{"formula": "trigonal Al4GaBAs6", "sg": "P3m1", "xc": "PET-OMAD-S (machine-learned potential)", "c44 [GPa]": 34.96, "Poisson's ratio from the Hill-averaged bulk and shear moduli": 0.272, "estimated Vickers hardness (empirical correlation) [GPa]": 5.935, "longitudinal acoustic velocity (polycrystalline average) [km s⁻¹]": 5.502, "shear sound speed (polycrystalline) [km s⁻¹]": 3.080, "θ_D^el [K]": 368.2}